compound & symmetry & method & volume [Å³ per atom] \\
\hline
La$_3$Ni$_2$N$_3$ & I4/mmm & PBE & 17.0 \\
LiCdI$_3$ & P3m1 & HSE06+D3 & 32.5 \\
Sc2OsGa & Fm-3m & r2SCAN & 17.3 \\
Y2BeB2O7 & P-421m & r2SCAN & 9.7 \\
Lu$_3$NiOs$_5$ & P$\bar{3}$m1 & PBE & 17.2 \\
LuRh$_5$ & P6/mmm & r2SCAN & 16.4 \\
BeCN$_2$ & Cm & r2SCAN+rVV10 & 9.0 \\
hexagonal UPd2Al3 & No. 191 & r2SCAN & 17.7 \\
Tl$_2$Ni(PO$_4$)(OH) & P2$_1$ & r2SCAN & 15.4 \\
Rb$_2$LiBiBr$_6$ & C2/m & r2SCAN+rVV10 & 32.5 \\
Na$_2$YbCdSb$_2$ & Pmc2$_1$ & r2SCAN+rVV10 & 27.0 \\
TiCuGe$_2$ & P4/nmm & r2SCAN+rVV10 & 14.7 \\
RbSH & P2$_1$/m & r2SCAN & 26.6 \\
Ta$_{10}$Ir$_3$Si$_3$N$_2$ & P$\bar{6}$2m & r2SCAN & 14.8 \\
Cs3Co2O5 & C2 & r2SCAN+U & 21.4 \\
Cs$_2$KAs & P4/mmm & PBE & 85.8 \\